{"formula": "AgCa", "sg": "#63", "case": "no grain boundaries, completely diffuse surface scattering, orientation average", "xc": "r²SCAN + a Boltzmann size-effect model", "remark": "not checked against measurements; its bulk resistivity comes from a calculation that missed its lab check", "square-wire resistivity at 295 K (5 nm wide) [μΩ cm]": 42.7, "square-wire resistivity at 295 K (10 nm wide) [μΩ cm]": 27.4, "square-wire resistivity at 295 K (20 nm wide) [μΩ cm]": 19.5, "square-wire resistivity at 295 K (50 nm wide) [μΩ cm]": 14.7}
{"formula": "gas-phase dissociative ionization e⁻ + MoCl3(OEt) → MoCl3 + OEt⁺ (rearranged) + 2 e⁻", "xc": "B2GP-PLYP-D3(BJ)//ωB97X-D3(BJ)", "remark": "not checked against measurements", "thermochemical threshold energy at 0 K [eV]": 9.77}
{"formula": "C6* (chain) → 2 CCC* on Si-terminated NbSi2(10-12)", "case": "chain-C6: a chain of bare carbon atoms", "xc": "rev-vdW-DF2", "remark": "not checked against measurements; the surface itself rearranges", "reaction energy (each species adsorbed separately) [eV]": -0.38}
{"formula": "[Ga(C2HO4)(H2O)5]²⁺(aq)", "case": "octahedral, singlet, ligand bound by 1 carboxyl O, protonated at carboxyl O; ligand, in any protonation state: oxalate", "xc": "B3LYP-D4/C-PCM with no outer waters", "O-H bond length of the most positive H [Å]": 0.974, "zero-point energy [kJ/mol]": 433.6, "coordination number of Ga": 6}
{"formula": "RhAl(001)/PbTiO3(001)/RhAl(001) capacitor (P4mm film, Rh-terminated electrodes) under short-circuit boundary conditions", "case": "tFE = 17 cation layers, PbO-terminated, RhAl (CsCl type) strained to the FE lattice, sharp interfaces, single domain", "xc": "r²SCAN+rVV10", "remark": "not checked against measurements; the electrode is strained by up to 7.8%", "out-of-plane polarization in the film's middle as a share of the bulk's [%]": 97}
{"formula": "the aqueous cleavage of the Si-Si bond of Si(OH)3-SiH3 (a cluster model of silicon) by OH⁻", "case": "1 further explicit water, etchant at 1 mol/L, associative path", "xc": "ωB97M-V/SMD//B3LYP-D4", "remark": "this method missed its lab check; with so few waters the separated reactants lie too high, so the etchant seems too reactive", "Gibbs energy of the product complex relative to the separated reactants (25 °C) [kJ/mol]": -142.7}
{"formula": "4H-SiC:Ge (P63mc, 0.781% of Si sites, [Ge] = 3.8×10²⁰ cm⁻³)", "case": "uncharged dopants in a regular array, each on a hexagonal site next to 4 carbon atoms, r2SCAN lattice as before doping, 3m symmetry at the dopant, SOC ignored", "xc": "TASK on r²SCAN geometries", "remark": "not checked against measurements; another form is close in energy, and other methods may prefer it", "dopant scattering potential for electrons (rms matrix element times cell volume, between states 1.18 Å⁻¹ apart and 0.00 eV from the band edge) [eV Å³]": 4}
{"formula": "pristine (-111) facet of m-HfO2", "case": "surface Hf atom (bonded to 6 O, and to N of the adsorbate; 0.9 Å below the adsorbate-free surface's top heavy atom; one of 3 alike) beside the adsorbed product of the step Hf(NMe2)4 → Hf(NMe2)3* + NMe2*, adsorbed at a surface density of 0.76 × 10¹⁴ per cm²", "xc": "PBEsol ΔSCF on r²SCAN+rVV10 geometries", "remark": "its lab check passed, but had no case like this; its calibration, in a metal, may not carry over; the product may have lower forms; less sure for a transition metal in a compound", "core-level Hf 4f7/2 binding energy (from the vacuum level of the adsorbate-free surface, calibrated to one measured line) [eV]": 21.20}
{"formula": "the gas-phase dissociative electron attachment e⁻ + CrO2Cl → CrO2⁻ + Cl", "xc": "B2GP-PLYP-D3(BJ)//ωB97X-D3(BJ)", "remark": "not checked against measurements; the double hybrid and the other functionals disagree; spin-contaminated", "thermochemical threshold energy at 0 K [eV]": -0.11}
{"formula": "AlI2/Mo(111)", "xc": "r²SCAN+rVV10//rev-vdW-DF2", "remark": "the same calculation in rev-vdW-DF2 missed its lab check", "formation energy (against Al(s), HI(g) and H2(g)) [eV]": -5.73}
{"formula": "the gas-phase ligand exchange Ni(tmeda)Cl2 + Si2H6 → NiH(tmeda)Cl + SiH3SiH2Cl", "case": "tmeda: tetramethylethylenediamine", "xc": "ωB97X-D3(BJ)", "Ni-Cl distance (reacting bond in the first reactant) [Å]": 2.21, "Ni-Cl Mayer bond order (reacting bond in the first reactant)": 0.83, "Hirshfeld charge on the Ni in the first reactant [e]": 0.28, "Si-H distance (reacting bond in the second reactant) [Å]": 1.49, "Si-H Mayer bond order (reacting bond in the second reactant)": 0.95, "Hirshfeld charge on the Si at the reaction site in the second reactant [e]": 0.2}
{"formula": "the reaction Hacac* → acac* + H* on Al/Co-terminated CoAl(110)", "case": "Hacac: acetylacetone (enol), acac: acetylacetonate", "xc": "RPBE//rev-vdW-DF2", "remark": "not checked against measurements", "reaction energy (each species adsorbed separately) [eV]": -0.94}
{"formula": "pseudomorphic Ti on Rh(111)", "xc": "DFT-PBEsol", "remark": "the same calculation in r2SCAN+rVV10 missed its lab check on wetting", "energy per atom to add monolayer 1 from the unstrained bulk metal (negative if it wets) [eV]": -0.38, "energy per atom to add monolayer 2 from the unstrained bulk metal [eV]": 0.07, "energy per atom to add monolayer 3 from the unstrained bulk metal [eV]": 0.18, "change in surface energy from the first monolayer, against the bulk metal [J/m²]": -0.98, "binding energy per atom of the first monolayer against free atoms (positive if bound) [eV]": 6.20, "energy per atom to bury the first monolayer under the substrate's top layer [eV]": -0.96}
{"formula": "Ir", "sg": "#225", "case": "freestanding (100) thin film (t = 1.16 nm), slab of 6 atomic layers, ordered O adlayer (6.7 atoms/nm²) on the top surface, 300 K, transport along [001]", "xc": "DFT-r2SCAN", "remark": "not checked against measurements", "ballistic conductance per width [G₀/nm]": 19.8, "ballistic conductance per cross-sectional area [×10¹⁵ S/m²]": 1.32, "ratio to the bulk's ballistic conductance per area": 0.655, "ratio to the bulk's conductivity (at the same constant relaxation time)": 0.384, "ratio to the clean film's ballistic conductance (along the same crystal direction)": 0.764}
{"formula": "the reaction Al(CH3)3* → Al(CH3)2* + CH3* on Al/Ni-terminated NiAl(110) precovered with 22.4 Ni per nm²", "case": "0.94 nm² cell", "xc": "optB88-vdW//rev-vdW-DF2", "remark": "the same calculation in rev-vdW-DF2 missed its lab check on clean surfaces' barriers; the surface itself rearranges; the program warned about an electronic state; the layer rearranges into a higher form than its reference, and a lower one may exist; an adsorbed state may be short-lived", "activation barrier from the adsorbed reactant [eV]": 0.28}
{"formula": "amorphous oxide of In and Ga in the atomic ratio 2:1", "case": "O atom (bonded to 2 In and 1 Ga; 2.82 Å from the defect) at an O vacancy (charge +2; the missing O was bonded to 2 In and 2 Ga; nearest metals Ga at 2.2 Å, In at 2.6 Å, In at 2.7 Å, Ga at 2.7 Å and Ga at 3.4 Å)", "xc": "DFT-r2SCAN", "remark": "not checked against measurements; a learned potential made the glass; without the cell's charged background, about 0.2 eV higher per unit of positive charge; with the core hole its sign may differ", "initial-state O 1s binding-energy shift (relative to its element's mean in the defect-free film) [eV]": 0.20, "initial-state O 1s binding-energy shift (relative to the same atom without the defect) [eV]": 0.34}
{"formula": "CH2OH on Si-terminated RhSi(011) (MnP prototype, axes b < a < c)", "xc": "rev-vdW-DF2", "shortest bond from adsorbate C to surface Si [Å]": 1.93, "longest C-H bond length within the adsorbate [Å]": 1.11, "C-O bond length within the adsorbate [Å]": 1.43, "O-H bond length within the adsorbate [Å]": 0.98}
{"formula": "2H-WSe2", "sg": "P63/mmc", "case": "interstitial B", "xc": "r²SCAN+rVV10 with HSE06 band edges", "remark": "a lower state may be missing; a charge may not be stable", "zero phonon line (hole capture at charge -1) [eV]": 0.82, "relaxation energy (hole capture at charge -1) [eV]": 0.24, "mean phonon energy (hole capture at charge -1) [meV]": 55, "classical barrier to nonradiative capture (hole capture at charge -1) [eV]": 0.36, "emission width at 300 K (hole capture at charge -1) [eV]": 0.30}
{"formula": "CSi", "sg": "#216", "case": "knocked-on carbon atom, 184-atom simulation box at 0 K, individual trajectory at recoil energy 20.6 eV, 4 bonded Si neighbours, impulse along [0.17 -1 0.01] at 48° to the direction towards one of them, C atom 4.3 Å forward along the recoil axis and 0.7 Å off it", "xc": "r²SCAN molecular dynamics", "number of vacant C sites left": 1, "number of vacant Si sites left": 0.00, "number of atoms left out of place (interstitial, shifted or on another element's site)": 2, "number of atoms that took a like atom's site": 0.00, "final distance of the struck atom from its site [Å]": 3.5}
{"formula": "first transition state in the aqueous cleavage of the Si-Si bond of SiH(OH)2-SiH3 (a cluster model of silicon) by F⁻", "case": "3 further explicit waters, etchant at 1 mol/L, associative path; at this point: Si-F forms", "xc": "B3LYP-D4/C-PCM", "Si-Si distance (bond to the leaving group) [Å]": 2.338, "magnitude of the imaginary frequency [cm-1]": 61, "Si-F distance (forming bond) [Å]": 2.256, "angle between the forming bond and the bond to the leaving group [degrees]": 75}
{"formula": "pseudomorphic Os film on the bare Ta-terminated θ-TaN(0001) surface", "xc": "RPBE", "remark": "the same calculation in r2SCAN+rVV10 missed its lab check on wetting", "energy per atom to add monolayer 1 from the unstrained bulk metal (negative if it wets) [eV]": -0.11, "energy per atom to add monolayer 2 from the unstrained bulk metal [eV]": 0.45, "energy per atom to add monolayer 3 from the unstrained bulk metal [eV]": 0.15, "change in surface energy from the first monolayer, against the bulk metal [J/m²]": -0.24, "binding energy per atom of the first monolayer against free atoms (positive if bound) [eV]": 7.70}
{"formula": "titanium-doped HfO2 in the polar Pca2_1 phase, Ti on 6.25% of cation sites", "case": "(001)-oriented film, ε = 0% (biaxial), one Hf30Ti2O64 special quasirandom structure, monodomain, x1 along the long cell axis, x3 along P referenced to fluorite", "xc": "DFT-PBEsol", "remark": "not checked against measurements", "elastic constant C44 [GPa]": 88, "elastic constant C55 [GPa]": 85, "elastic constant C66 [GPa]": 130}
{"formula": "the reaction Al(CH3CH(CH2)CH3)2I* → Al(CH3CH(CH2)CH3)2* + I* on Al-terminated Al3Ti(110)", "xc": "r²SCAN+rVV10//rev-vdW-DF2", "remark": "this method puts whole depositions too far uphill", "reaction energy (each species adsorbed separately) [eV]": -0.11}
{"formula": "BuPO3H2 adsorbed on bare Co(0001)", "case": "0.68 intact molecules per nm²", "xc": "vdW-DF2", "shortest bond from adsorbate O to surface Co [Å]": 2.29}
{"formula": "clean W(110) surface", "case": "reaction [C2H5S]* + Mo(CO)6 → [C2H5S]Mo(CO)5* + CO at a full inhibitor layer of ethanethiol (bound by EtSH → C2H5S* + ½ H2; 6.1 per nm²), less one molecule per cell,, slab cell with a surface area of 1.48 nm²", "xc": "optB88-vdW//r²SCAN+rVV10", "remark": "not checked against measurements; other bonds change too", "reaction energy (from the separated reactants to the adsorbed products) [eV]": -0.03, "reaction energy (from the separated reactants to the separated products) [eV]": 0.00}
{"formula": "the reaction Ti(N(CH3)2)2Cl* + AlH(CH3)2Cl* → TiH(N(CH3)2)2Cl* + Al(CH3)2Cl* on Al-terminated γ-TiAl(110)", "xc": "optB88-vdW//rev-vdW-DF2", "remark": "the same calculation in rev-vdW-DF2 missed its lab check; a bond is so stretched that an adsorbate may be little more than its pieces; the barrier may be far too high, as the path may not begin at the reactant's lowest pose", "activation barrier from the separately adsorbed reactants [eV]": 0.70}
{"formula": "bixbyite O3Y2", "case": "yttrium vacancy (VY), charge +2, spin 3/2, on the Y site with 6 O at a mean 2.28 Å, about C2 symmetry, nucleus: O with 3 Y at 2.17 to 2.23 Å, 3.13 Å from the atom with the most spin, mean of 2 alike", "xc": "DFT-HSE06", "remark": "the state is in doubt; the ground state is unsure", "principal ¹⁷O hyperfine value (smallest in size) [MHz]": 0.49, "principal ¹⁷O hyperfine value (middle in size) [MHz]": -0.51, "principal ¹⁷O hyperfine value (largest in size) [MHz]": -7.75, "core-polarization part of the isotropic ¹⁷O hyperfine coupling [MHz]": 2.63}
{"formula": "P-doped SiGe (F-43m, 6.25% of Si sites substituted, 1.5×10²¹ cm⁻³)", "case": "ordered alloy, neutral dopants in a periodic supercell, undoped r2SCAN lattice parameters, -43m site symmetry", "xc": "DFT-r2SCAN", "remark": "not checked against measurements", "mean nearest-neighbor distance of P [Å]": 2.415, "displacement of P from the lattice site [Å]": 0.00, "mean nearest-neighbor distance of the replaced atom in the undoped host [Å]": 2.402}
{"formula": "amorphous In-Ga-Zn oxide (In:Ga:Zn = 1:4:1)", "case": "Ga atom (bonded to 4 O at 1.81 to 1.86 Å), defect-free, quenched sample 2", "xc": "HSE06 on r²SCAN geometries", "remark": "such values missed their lab check; a learned potential made the glass", "quadrupole coupling C_Q of ⁷¹Ga [MHz]": -10.6}
{"formula": "amorphous multicomponent oxide with In, Ga and Zn cations in a mole ratio of 1:1:2", "case": "O atom (bonded to 3 In and 1 Zn; 3.09 Å from the defect) at an O vacancy holding two H (charge +2; as one H on metal and a hydroxyl; the missing O was bonded to 3 In and 1 Zn; nearest metals Zn at 1.9 Å, In at 2.0 Å, In at 2.3 Å, In at 2.9 Å and Zn at 3.7 Å)", "xc": "DFT-r2SCAN", "remark": "such values missed their lab check; a learned potential made the glass", "quadrupole coupling C_Q of ¹⁷O [MHz]": -2.28, "field-gradient asymmetry η": 0.42}
{"formula": "amorphous InGaZnO4 of low density (5.53 g/cm³)", "case": "Zn atom (bonded to 4 O at 1.87 to 2.12 Å), defect-free, quenched sample 5", "xc": "HSE06 on r²SCAN geometries", "remark": "such values missed their lab check; a learned potential made the glass", "quadrupole coupling C_Q of ⁶⁷Zn [MHz]": -24.9}
{"formula": "NTa2", "sg": "#162", "case": "F at a vacancy trap on the N sublattice, energetically preferred N site, F adjacent to 4 Ta and 2 N, includes forming the vacancy, F2 gas as the fluorine source, removed atom going to pure nitrogen", "xc": "r²SCAN+rVV10 on rescaled r²SCAN geometries", "remark": "not checked against measurements", "solution energy (without zero-point energy) [eV]": 2.10, "solution energy (with zero-point energy from r2SCAN) [eV]": 2.16}